compound	case	functional	remark	result
bare Pd(111)	C atom (bonded to H, 2 C and Ru; C-C 1.43 to 1.44 Å, C-Ru 2.17 Å; one of 3 alike) of intact adsorbed Ru(EtCp)2, coverage 0.95 per nm²	r2SCAN on r2SCAN+rVV10 geometries	partly dissociated, with a bond stretched by over 18%	Q_Bader of C (ground state) -0.07 e; net Bader charge of the core-ionized carbon atom, core-hole charge included -1.21 e; adsorbate Bader electron gain in the core-hole state (overstates charge transfer) 0.82; highest minus lowest initial-state C 1s core-level shift (CLS) among like atoms 0.07 eV
W(110) (clean surface)	C atom (bonded to H, 2 C and Ru, and to W of the surface) of intact adsorbed Ru(EtCp)2, 0.88 nm⁻² coverage	r2SCAN on r2SCAN+rVV10 geometries	partly dissociated, with a bond stretched by over 18%	Q_Bader of C (ground state) -0.33 e; net Bader charge of the core-ionized carbon atom, core-hole charge included -1.08 e; adsorbate Bader electron gain in the core-hole state (overstates charge transfer) 0.87